PdFe in Pm-3m, pressure: 7.5 GPa
functional: PBE
volume per atom: 14 Å³ per atom

ordered In<sub>0.25</sub>Ga<sub>0.75</sub>Se<sub>0.5</sub>S<sub>0.5</sub> in P3m1, under biaxial strain of +1% in the (0001) plane
functional: LDA
calculated bandgap energy: 0.6 eV

Nb<sub>3</sub>MoS<sub>8</sub> in Cm, under biaxial strain of -1.2% in the (100) plane
functional: PBE
density of states N(E) averaged over approximately E<sub>F</sub> ± 0.4 eV: 0.507 states/eV per atom

ordered Ba<sub>0.5</sub>Sr<sub>0.5</sub>TiO<sub>3</sub> in I4mm
functional: PBEsol0
calculated bandgap energy: 4.0 eV
lab value: Ba0.5Sr0.5TiO3 (alloy, Pm-3m): optical gap = 3.05 eV (film, spin-coated at 5500 rpm on Si(100), annealed 850 C, reflectance Tauc plot)